| formula | space group | system | theory | remark | result |
|---|---|---|---|---|---|
| CaF2-type nickel disilicide | - | - | optB88-vdW | without LO-TO splitting | maximum zone-center phonon frequency (no LO-TO splitting) 303 cm-1 |
| Sc3C2F | P-3m1, No. 164 | - | SevenNet-0 (machine-learned potential) | - | cell volume per atom 13.1 Å³/atom |
| SrCaRu2O6 | P4/mmm | - | PBEsol+U | - | near-Fermi-level density of states (DOS, window half-width ≈ 0.2 eV) 0.481 states/eV per atom; spin polarization near EF -0.49 %; largest atomic spin magnetic moment 1.290 Bohr magnetons |
| Hg2SnSe2Te | P3m1, No. 156 | under 1.5 GPa pressure | DFT (PBE) | doubtful | near-Fermi-level density of states (DOS, window half-width ≈ 0.2 eV) 0.233 states/eV per atom |
| Ga2PBr | R3m, No. 160 | - | DFT-LDA | - | cell volume per atom 24.8 Å³/atom |
| CsTaS3 | P63mc, No. 186 | +2% equibiaxial strain in (0001), other strain components zero | HSE06@PBE | - | calculated band gap Eg 1.35 eV |
| TiSiO4 | P2 | -3.6% uniaxial strain along [010], other dimensions held | r2SCAN meta-GGA | doubtful | hole effective mass (harmonic mean over directions) 2.288 m_0 |
| Co3Ni2Si10 | C2/m | -3% uniaxial strain along [100] | DFT (PBEsol) | - | cell volume per atom 12.4 Å³/atom |